DFT results

* Zr$_{5}$Ir$_{3}$ (P6$_{3}$/mcm, No. 193), gold-on-iridium substitution (AuIr), 8.33% Au doping: r2SCAN+SOC average DOS within approximately ±0.4 eV of the Fermi level 0.829 states/eV per atom
* Zr$_{3}$Ti$_{3}$CoSe$_{2}$ (P-62m, No. 189), chlorine-on-selenium substitution (ClSe), 16.7% Cl doping: DFT-r2SCAN average DOS within approximately ±0.4 eV of the Fermi level 0.734 states/eV per atom